Au1 Ge1 Y1 (P6_3mc, No. 186) by HSE06+SOC -> undoped Seebeck coefficient (a, 300 K) -30 μV/K, undoped Seebeck coefficient (a, 600 K) -24 μV/K, undoped Seebeck coefficient (a, 900 K) -11 μV/K, undoped Seebeck coefficient (c, 300 K) -30 μV/K, undoped Seebeck coefficient (c, 600 K) -32 μV/K, undoped Seebeck coefficient (c, 900 K) -31 μV/K
monoclinic ScOF, hole carriers by HSE06+SOC -> Seebeck coefficient at 900 K (doping 1e+18 per cm³) 860 μV/K, Seebeck coefficient at 900 K (doping 1e+19 per cm³) 662 μV/K, Seebeck coefficient at 900 K (doping 1e+20 per cm³) 464 μV/K, Seebeck coefficient at 900 K (doping 1e+21 per cm³) 266 μV/K
Ag1 B4 F1 O6 (C2, No. 5), hole carriers by r2SCAN+SOC (remark: The holes are so heavy that they may hop rather than move in bands, which the calculation assumes) -> highest power factor over relaxation time (300 K) 7.4 ×10¹⁰ W/(m K² s), highest power factor over relaxation time (600 K) 6.0 ×10¹⁰ W/(m K² s), highest power factor over relaxation time (900 K) 4.7 ×10¹⁰ W/(m K² s)
perovskite CuSeO3 (Pnma) by DFT (r2SCAN) -> rms displacement along one axis at 298 K (Cu) 0.089 Å, rms displacement along one axis at 298 K (Se) 0.076 Å, rms displacement along one axis at 298 K (O) 0.094 Å
O3 Pd1 S1 (P2_1/m, No. 11) by r2SCAN+rVV10 -> mean on site force constant (Pd) 299 N/m, mean on site force constant (S) 891 N/m, mean on site force constant (O) 333 N/m
K2 Te3 (Pnma, No. 62), at 300 K by r2SCAN+rVV10 -> lattice thermal conductivity 0.54 W/(m K), isotopically pure lattice thermal conductivity 0.54 W/(m K), lattice thermal conductivity in 100 nm grains 0.46 W/(m K), lattice thermal diffusivity 0.48 mm²/s, isochoric heat capacity 1.11 MJ/(m³ K), heat capacity weighted anharmonic linewidth percent of frequency 4.9
ilmenite-type ZnSnO3 (R-3), electrons by r2SCAN+SOC -> highest power factor over relaxation time (300 K) 2.0 ×10¹⁰ W/(m K² s), highest power factor over relaxation time (600 K) 5.4 ×10¹⁰ W/(m K² s), highest power factor over relaxation time (900 K) 9.7 ×10¹⁰ W/(m K² s)
Pd3 Te2 (Cmcm, No. 63) by DFT (r2SCAN) -> superconducting temperature at other mu star (0.10) 3.9 K, superconducting temperature at other mu star (0.16) 2.1 K
Ga1 Hf2 Ni2 Sb1 (I-42d, No. 122) by HSE06+SOC -> undoped Seebeck coefficient (300 K) -311 μV/K, undoped Seebeck coefficient (600 K) -170 μV/K, undoped Seebeck coefficient (900 K) -133 μV/K
F6 Ni1 Zr1 (R-3, No. 148) by r2SCAN+U -> rms displacement at 298 K (Ni, c) 0.081 Å, rms displacement at 298 K (Ni, perpendicular to c) 0.087 Å, rms displacement at 298 K (Zr, c) 0.078 Å, rms displacement at 298 K (Zr, perpendicular to c) 0.084 Å, rms displacement at 298 K (F, c) 0.127 Å, rms displacement at 298 K (F, perpendicular to c) 0.125 Å
Se2 W1 (P-6m2, No. 187), hole carriers by HSE06+SOC -> Seebeck coefficient at 900 K (doping 1e+18 per cm³) 672 μV/K, Seebeck coefficient at 900 K (doping 1e+19 per cm³) 474 μV/K, Seebeck coefficient at 900 K (doping 1e+20 per cm³) 278 μV/K, Seebeck coefficient at 900 K (doping 1e+21 per cm³) 98 μV/K
cubic perovskite RbPbF3 (Pm-3m), holes by HSE06+SOC -> Seebeck coefficient at 600 K (doping 1e+18 per cm³) 442 μV/K, Seebeck coefficient at 600 K (doping 1e+19 per cm³) 249 μV/K, Seebeck coefficient at 600 K (doping 1e+20 per cm³) 93 μV/K
Ca1 Se2 Te2 Y2 (P2/m, No. 10), at 600 K by r2SCAN+rVV10 -> lattice thermal conductivity 2.1 W/(m K), isotopically pure lattice thermal conductivity 2.1 W/(m K), lattice thermal conductivity in 100 nm grains 1.7 W/(m K), lattice thermal diffusivity 1.6 mm²/s, isochoric heat capacity 1.31 MJ/(m³ K), heat capacity weighted anharmonic linewidth percent of frequency 2.7
B2O3-I, O 1s, reference: IrO2, in space group 136 by DFT (r2SCAN) -> binding energy from the valence band top 529.40 eV, binding energy shift -0.60 eV, initial state part of the shift -3.89 eV, screening part of the shift 3.30 eV
Ca1 Mg1 O7 P2 (P-1, No. 2) by DFT (r2SCAN) -> isochoric specific heat at 298 K 0.749 J/(g K)
perovskite HoCrO3 by r2SCAN+U -> energy of formation -3.27 eV/atom